[PBEsol] Cd3MgSSe3 (R3m, #160), (11-20) slab, 6.4 Å thin film: average nearest-neighbour interatomic distance = 2.527 Å, slab thickness between the outermost nuclei = 4.697 Å, shortest interatomic contact = 2.460 Å
[PBE+D3(BJ)] GaSeTeTl (P-3m1, #164), 2D sheet, 3L: average nearest-neighbour interatomic distance = 2.664 Å, vertical height h between the lowest and highest atoms = 21.96 Å, mean interlayer spacing ⟨d⟩ = 8.317 Å
[LDA] ZrB2, (11-20) film, about 9 Å thick, with Hf for the outermost Zr: average nearest-neighbour interatomic distance = 1.996 Å, vertical height h between the lowest and highest atoms = 7.908 Å, distance from a substituted site to the nearest host atom in the film = 2.504 Å
[PBE] B27 titanium monosilicide, (100) slab, 6.5 Å thin film: average nearest-neighbour interatomic distance = 2.448 Å, slab thickness between the outermost nuclei = 4.844 Å, shortest interatomic contact = 2.381 Å
[PBEsol] Cd5S2Se2Te (I-4m2, #119), (100) slab, 6.5 Å thin film: average nearest-neighbour interatomic distance = 2.552 Å, slab thickness between the outermost nuclei = 5.022 Å, shortest interatomic contact = 2.478 Å
[PBE+D3(BJ)] copper indium ditelluride (CuInTe2) (P-4m2, #115), 2D sheet, 5L: average nearest-neighbour interatomic distance = 2.798 Å, vertical height h between the lowest and highest atoms = 27.34 Å, mean interlayer spacing ⟨d⟩ = 5.926 Å
[PBE] B3 magnesia, (110) slab, 8.2 Å thin film: average nearest-neighbour interatomic distance = 1.940 Å, slab thickness between the outermost nuclei = 6.419 Å, shortest interatomic contact = 1.885 Å
[PBEsol] CoFe4 (C2/m, #12), (100) slab, 10.4 Å thin film (remark: doubtful): average nearest-neighbour interatomic distance = 2.342 Å, slab thickness between the outermost nuclei = 9.473 Å, shortest interatomic contact = 2.297 Å
[PBEsol] C2PbSi (R3m, #160), (11-20) slab, 5.1 Å thin film: average nearest-neighbour interatomic distance = 1.861 Å, slab thickness between the outermost nuclei = 3.979 Å, shortest interatomic contact = 1.473 Å
[r2SCAN] ilmenite sodium metaantimonate (R-3, #148), (11-20) slab, 8.0 Å thin film: average nearest-neighbour interatomic distance = 2.012 Å, slab thickness between the outermost nuclei = 7.626 Å, shortest interatomic contact = 1.847 Å
[PBEsol] Ti2HfCN2 (Imm2), (010) surface, 6.5 Å film: average nearest-neighbour interatomic distance = 2.100 Å, slab thickness between the outermost nuclei = 4.429 Å, shortest interatomic contact = 2.033 Å
[PBE] B32 LiZn, (111) slab, 10.7 Å thin film: average nearest-neighbour interatomic distance = 2.617 Å, slab thickness between the outermost nuclei = 9.823 Å, shortest interatomic contact = 2.521 Å
[PBE+D3(BJ)] Al2ClP (Pmn2_1, #31), 2D sheet, 2L: average nearest-neighbour interatomic distance = 2.252 Å, vertical height h between the lowest and highest atoms = 19.84 Å, mean interlayer spacing ⟨d⟩ = 10.99 Å
[PBE] AsBeLi, (100)-oriented slab, thickness ≈ 9 Å, indices referred to the ordered cell, Ag substituted for the outermost Li: average nearest-neighbour interatomic distance = 2.363 Å, vertical height h between the lowest and highest atoms = 7.951 Å, distance from a substituted site to the nearest host atom in the film = 2.557 Å
[PBE] AuHf2 (I4/mmm, #139), (001) slab, 11.7 Å thin film: average nearest-neighbour interatomic distance = 2.953 Å, slab thickness between the outermost nuclei = 9.479 Å, shortest interatomic contact = 2.951 Å
[PBE] AlN6Sc5 (C2/m, #12), (100) slab, 14.2 Å thin film: average nearest-neighbour interatomic distance = 2.135 Å, slab thickness between the outermost nuclei = 12.34 Å, shortest interatomic contact = 1.978 Å
[r2SCAN] ordered AlAs0.5Sb0.5 (R3m, #160), (11-20) slab, 4.2 Å thin film: average nearest-neighbour interatomic distance = 2.453 Å, slab thickness between the outermost nuclei = 2.895 Å, shortest interatomic contact = 2.388 Å
[PBEsol] cubic cesium hexaiodozirconate, (111) slab, 6.7 Å thin film: average nearest-neighbour interatomic distance = 3.076 Å, slab thickness between the outermost nuclei = 3.326 Å, shortest interatomic contact = 2.851 Å
[PBEsol] ordered Zr0.5Ti0.5O2 (Pmc2_1, #26), (110) slab, 10.7 Å thin film: average nearest-neighbour interatomic distance = 1.876 Å, slab thickness between the outermost nuclei = 9.335 Å, shortest interatomic contact = 1.788 Å
[PBE] CoPW (Pnma, #62), (010) slab, 3.8 Å thin film: average nearest-neighbour interatomic distance = 2.296 Å, slab thickness between the outermost nuclei = 2.243 Å, shortest interatomic contact = 2.197 Å
[PBEsol] Co2Fe (P-3m1, #164), (0001) slab, 6.1 Å thin film: average nearest-neighbour interatomic distance = 2.440 Å, slab thickness between the outermost nuclei = 3.964 Å, shortest interatomic contact = 2.440 Å
[PBEsol] CN2NbTi2 (Immm, #71), (001) slab, 4.6 Å thin film: average nearest-neighbour interatomic distance = 2.086 Å, slab thickness between the outermost nuclei = 3.009 Å, shortest interatomic contact = 2.038 Å
[PBE] ordered Sn0.5Si0.5O2 (P-42_1m, #113), (100) slab, 6.8 Å thin film: average nearest-neighbour interatomic distance = 1.756 Å, slab thickness between the outermost nuclei = 6.550 Å, shortest interatomic contact = 1.651 Å
[r2SCAN] Zn2SnO4 (Pbam), (010) surface, 14.6 Å film: average nearest-neighbour interatomic distance = 1.943 Å, slab thickness between the outermost nuclei = 12.25 Å, shortest interatomic contact = 1.874 Å